First-principles data

When Sr3P4O13 (P1, No. 1) is calculated with r2SCAN, the formation energy per atom is -2.85 eV per atom.
We ran r2SCAN on Fe8Ge (R-3, No. 148) and found that its formation energy per atom is -0.06 eV per atom.
We ran r2SCAN on tavorite LiMnPO5H and found that its formation energy per atom is -2.17 eV per atom.
When Y2Ca2SiS3 (Pmmn, No. 59) is calculated with r2SCAN, the formation energy per atom is -1.85 eV per atom.